Calculated properties

[IrCl6]³⁻ trianion in the aqueous phase, singlet state, octahedral geometry; B3LYP-D4/C-PCM with 12 explicit outer waters; av. Ir–Cl bond distance: 2.410 angstrom; H-bond count with outer waters (solute as donor): 0.00; total number of HBs accepted from the outer solvating waters: 10